Computed values

crystal, symmetry, case, method, result
YLiBr₄, "P2/m, #10", uniaxial [010] strain of -1%, HSE06+BSE, binding energy of the first direct exciton 0.806 eV; index of refraction n at a wavelength of 589 nm accounting for electron-hole attraction 2.026
CS₂, "Pbcn, #60", at a pressure of 2 GPa, HSE06+BSE, binding energy of the first direct exciton 1.557 eV
Hf2ZrSnO8, P-42m, -, HSE06+BSE, binding energy of the first direct exciton 0.646 eV; energy of the first bright exciton 5.111 eV; strong optical absorption onset E_onset at 10 μm⁻¹ 5.069 eV; optical reflectivity at a wavelength of 589 nm 13.93 %; real refractive index (589 nm) 2.191
tetragonal HfSrO₃, -, uniaxial [110] strain of -0.75%, HSE06+BSE, binding energy of the first direct exciton 0.541 eV; index of refraction n at a wavelength of 589 nm accounting for electron-hole attraction 2.132
VNbHf₂O₈F₂, "Cm, #8", -, HSE06+BSE, binding energy of the first direct exciton 1.677 eV; energy of the first bright exciton 3.301 eV; index of refraction n at a wavelength of 589 nm accounting for electron-hole attraction 1.974
K₂SeCl₂Br₄, "I4/m, #87", -, HSE06+BSE, binding energy of the first direct exciton 1.193 eV; energy of the first bright exciton 1.924 eV
GaSnAgF₆, "P3, #143", -, HSE06+BSE, binding energy of the first direct exciton 2.242 eV; index of refraction n at a wavelength of 589 nm accounting for electron-hole attraction 1.921
PbSiO₄, "F4̄3m, #216", same cell size and shape as SnSiO₄, G0W0+BSE, binding energy of the first direct exciton 1.640 eV; energy of the first bright exciton 4.366 eV; index of refraction n at a wavelength of 589 nm accounting for electron-hole attraction 1.509